Calculated properties

compound & symmetry & case & theory & remark & result & expt. \\
\hline
tetragonal magnesium zinc oxide (MgZnO$_{2}$) & P4/mmm & -1% [100] uniaxial strain & PET-OMAD-S (machine-learned potential) & without LO-TO splitting & highest optical phonon frequency at Γ 498 cm⁻¹ & - \\
Si & - & - & modified Tersoff (force field) & - & compression modulus 99 GPa & bulk modulus 98 GPa (cubic diamond, 298 K) \\
WSnSe4 & P3m1 & - & LDA & - & volume per atom 22 A^3/atom & - \\
tetragonal vanadium silicide (VSi$_{2}$) & I4/mmm & in the MoSi$_{2}$ lattice & PET-OMat-S (machine-learned potential) & - & frequency of the lowest Γ-point optical mode (negative values denote imaginary frequencies) 252.5 cm⁻¹ & - \\
In2AlN3 & Cmc21 & +1.5% biaxial strain in the (100) plane & PBEsol+D3 & - & hole effective mass (harmonic mean over directions) 0.253 m₀; strain energy 5.346 meV/atom; ⟨σ$_{∥}$⟩ (tension positive) 4.174 GPa & - \\
cubic Sn-Sc-In compound Sn$_{2}$ScIn & Fm-3m & - & PET-OMAD-S (machine-learned potential) & - & frequency of the lowest Γ-point optical mode (negative values denote imaginary frequencies) 64.79 cm⁻¹ & - \\
A7 Sb & - & (0001) plane strained biaxially by +2%, remaining dimensions unchanged & LDA & - & calculated band gap E$_{g}$ 0.0 eV & unstrained Sb (amorphous): band gap 0.1 eV \\
TaHfC2 & C2/m & - & PET-MAD-S 1.6 (machine-learned potential) & - & volume per atom 12 A^3/atom & - \\